Simulation summary

According to r2SCAN on r2SCAN+rVV10 geometries, a surface Co atom (bonded to 9 Co, and to N of the adsorbate; 0.1 Å above the adsorbate-free surface's top heavy atom; one of 3 alike) beside the adsorbed product of the step Ti(NMe2)4 → Ti(NMe2)3* + NMe2* on clean Co(0001) surface (adsorption density 1.19 nm⁻²) (remark: the product may have lower forms) has a Q_Bader of Co (ground state) of 0.17 e, an atoms-in-molecules (AIM) charge on Co with the core vacancy present and its charge counted of 0.04 e, a ground-state spin moment localized on Co of 1.83 μB, a spin moment on the cobalt atom in the core-hole final state of 0.52 μB and an initial-state ΔBE(Co 2p3/2) range across like atoms (max − min) of 0.07 eV.